formula	functional	remark	first-neighbour Pd distance at the step foot [Å]	AIM atomic charge at the step's foot [e]	Hirshfeld local magnetic moment magnitude at the bottom of the step [μB]
Al monomer at an A step (square microfacet) on Pd(111)	GGA-PBEsol	the adatom is metastable, as it's lower once it enters or rearranges the surface	2.40	1.56	0.00